Simulation summary

hydroxylated α-cristobalite SiO<sub>2</sub>(101) with 4.9 single silanols per nm², reaction O-Sn(NMe2)3* + H2O → O-Sn(NMe2)2(OH)* + HNMe2 (co-reactant's ligand exchange; following O-H* + Sn(NMe2)4 → O-Sn(NMe2)3* + HNMe2; the grafted Sn is bonded to one O of the surface), A = 1.63 nm² per surface cell by ωB97M-V//r2SCAN+rVV10 with a CCSD(T) cluster correction (remark: r2SCAN+rVV10 missed its lab check on barriers; a barrierless path may exist; a lower path may exist) -> activation energy from the adsorbed state 0.40 eV, ΔE<sub>TS</sub> with reactants at infinite separation as reference -0.32 eV, E<sub>b</sub>,rev referenced to the adsorbed products 0.36 eV, energetic span δE, max(E<sub>j</sub> − E<sub>i</sub>) with state j after state i, desorption included 0.74 eV